Calculated properties

InAl$_{2}$AsSb$_{2}$ (#44) by WC (remark: without LO-TO splitting) => highest phonon wavenumber at q = 0 (without LO–TO splitting) 347 cm^-1
GaAl3P3As (P3m1), (11-20) surface, 7.8 Å film by HISS => theoretical band gap 2.84 eV